First-principles data

At the r²SCAN, from the Fermi surface level, Ta₃O₅F₄ in P2₁ shows an average plasma frequency ωp of 2.78 eV.

At the r²SCAN, for the best-conducting or the mean polarisation level, Fe₇Co in Im3̄m (remark: above a zero of ε1 at 2.05 eV that is too damped to count) shows a lowest plasmon energy (best-conducting or mean polarization) of 7.08 eV.

According to DFT-PBEsol, La₂Y in I4/mmm has a shear modulus of elasticity of 16 GPa and a modulus of elasticity of 41 GPa.

At the r²SCAN+rVV10 level, a MgAl₃SiP₅(510) slab in C222 (remark: may be polar) shows a surface energy σ of 1.1 J/m².